Within transition-state theory on optB88-vdW//r2SCAN+rVV10, the reaction MoCl5 → MoCl4* + Cl* at a full inhibitor layer of butanethiol (bound by BuSH → C4H9* + S* + ½ H2; 2.7 per nm²), less one molecule per cell, on clean W(110) surface (10 Pa gas pressure, 1.48 nm² cell) (remark: not checked against measurements; an unconfirmed saddle; the product can fall back, so it assumes a further step that takes 1 s; with estimated vibrations) is found to have a log10 of the net rate per site in s⁻¹, ignoring competing reactions (250 °C) of 1.6, a log10 of the net rate per site in s⁻¹, ignoring competing reactions (400 °C) of 1.4 and a log10 of the net rate per site in s⁻¹, ignoring competing reactions (550 °C) of 1.4.

Within transition-state theory on r2SCAN+rVV10, the reaction OH* + PhSH → SPh* + H2O (PhSH = benzenethiol) on amorphous SiO2 with 4.1 OH per nm² (1.45 nm² cell, gas at 10 Pa) (remark: this method missed its lab check on sticking probabilities; one patch of a glass that a learned potential made; the slab has a lower form) is found to have a log10 of the net rate per site in s⁻¹, ignoring competing reactions (150 °C) of -13.6, a log10 of the net rate per site in s⁻¹, ignoring competing reactions (250 °C) of -11.4, a log10 of the net rate per site in s⁻¹, ignoring competing reactions (350 °C) of -10.0 and a log10 of the net rate per site in s⁻¹, ignoring competing reactions (450 °C) of -8.9.

Within transition-state theory on ωB97M-V//r2SCAN+rVV10, the reaction O-H* + Ru(dmbd)(CO)3 → O-Ru(CO)3(dmbd·H)* (Ru(dmbd)(CO)3 = tricarbonyl(2,3-dimethylbutadiene)ruthenium) on β-Si3N4(0001) with mixed OH/NH termination (6.0 and 6.0 groups per nm², respectively) (10 Pa gas pressure, 1.50 nm² cell) (remark: r2SCAN+rVV10 missed its lab check on sticking probabilities; the product can fall back, so it assumes a further step that takes 1 s; the saddle may be that of another motion; the slab has a lower form) is found to have a log10 of the net rate per site in s⁻¹, ignoring competing reactions (150 °C) of -10.6, a log10 of the net rate per site in s⁻¹, ignoring competing reactions (250 °C) of -11.5, a log10 of the net rate per site in s⁻¹, ignoring competing reactions (350 °C) of -12.0 and a log10 of the net rate per site in s⁻¹, ignoring competing reactions (450 °C) of -12.5.

Within transition-state theory on optB88-vdW//r2SCAN+rVV10, the reaction MoO2Cl2 → MoO2Cl* + Cl* at a full inhibitor layer of trimethoxy(propyl)silane (bound by Si(nPr)(OMe)3 → SiC6H15O3* + ½ H2; 1.9 per nm²) on clean Ru(0001) surface (10 Pa gas pressure, 1.57 nm² cell) (remark: not checked against measurements; from a constrained structure, not a true saddle; the adsorbed precursor is ionized, so this holds only at about one per cell; the inhibitors move aside, over an unknown barrier; the rate leaves out the wait in a deeper state, so may be far too fast; the top may be a constrained point on the way into the layer; with estimated vibrations) is found to have a log10 of the net rate per site in s⁻¹, ignoring competing reactions (250 °C) of 2.0, a log10 of the net rate per site in s⁻¹, ignoring competing reactions (400 °C) of 1.4 and a log10 of the net rate per site in s⁻¹, ignoring competing reactions (550 °C) of 0.5.

Within transition-state theory on rev-vdW-DF2//r2SCAN+rVV10, the reaction Zr(NMe2)4 → C8H23N4Zr* + H* (by C-H scission, on the surface's metal atoms; Zr(NMe2)4 = tetrakis(dimethylamido)zirconium) at a full inhibitor layer of butanethiol (bound by BuSH → C4H9S* + ½ H2; 5.6 per nm²) on bare TiN(100) (1.78 nm² cell, gas at 10 Pa) (remark: not checked against measurements; from a constrained structure, not a true saddle; the final products' energy is unknown; the inhibitors move aside, over an unknown barrier; the reference layer relaxed to a lower form; with estimated vibrations) is found to have a log10 of the net rate per site in s⁻¹, ignoring competing reactions (150 °C) of -62.7, a log10 of the net rate per site in s⁻¹, ignoring competing reactions (250 °C) of -52.2 and a log10 of the net rate per site in s⁻¹, ignoring competing reactions (350 °C) of -45.0.

The reaction O-H* + HfCl4 → O-HfCl3* + HCl at a full inhibitor layer of hexanethiol (bound by HexSH + OH* → C6H13S* + H2O; 4.2 per nm²) on amorphous HfO2 surface with an OH density of 6.7 nm⁻² (10 Pa gas pressure, 1.19 nm² cell) was studied in transition-state theory on HSE06-D3(BJ)//r2SCAN+rVV10 (remark: not checked against measurements; from a constrained structure, not a true saddle; one patch of a glass that a learned potential made; the separated products may be too high; the true top may be higher; with estimated vibrations), where its log10 of the net rate per site in s⁻¹, ignoring competing reactions (150 °C) equals -1.7, its log10 of the net rate per site in s⁻¹, ignoring competing reactions (250 °C) equals -1.5 and its log10 of the net rate per site in s⁻¹, ignoring competing reactions (350 °C) equals -1.5.

The reaction [C4H12NSi]* + MoCl5 → Cl* + [C4H12NSi]MoCl4* at a full inhibitor layer of (dimethylamino)trimethylsilane (bound by SiMe3(NMe2) → SiC4H12N* + CH3*; 0.9 per nm²) on bare amorphous Al2O3 (1.11 nm² cell, gas at 10 Pa) was studied in transition-state theory on rev-vdW-DF2//r2SCAN+rVV10 (remark: not checked against measurements; from a constrained structure, not a true saddle; in the adsorbed product the ligand only bridges to the surface; one patch of a glass that a learned potential made; the product can fall back, so it assumes a further step that takes 1 s; the true top may be higher; with estimated vibrations), where its log10 of the net rate per site in s⁻¹, ignoring competing reactions (250 °C) equals -13.2, its log10 of the net rate per site in s⁻¹, ignoring competing reactions (400 °C) equals -13.4 and its log10 of the net rate per site in s⁻¹, ignoring competing reactions (550 °C) equals -13.5.

Within transition-state theory on r2SCAN+rVV10, the reaction C5H13O2Si* → C3H7* + C2H6O2Si* at a full inhibitor layer of trimethoxy(propyl)silane (bound by Si(nPr)(OMe)3 → SiC5H13O2* + CH2O* + ½ H2; 2.0 per nm²) on bare Mo(110) (1.54 nm² cell) (remark: this method missed its lab check on layers' densities and losses; a higher saddle may lie on the way; other bonds change too; the product can fall back, so it assumes a further step that takes 1 s; the products may lie far above their lowest places) is found to have a log10 of the net rate per site in s⁻¹, ignoring competing reactions (150 °C) of -3.0, a log10 of the net rate per site in s⁻¹, ignoring competing reactions (250 °C) of -2.4, a log10 of the net rate per site in s⁻¹, ignoring competing reactions (350 °C) of -2.0 and a log10 of the net rate per site in s⁻¹, ignoring competing reactions (450 °C) of -1.8.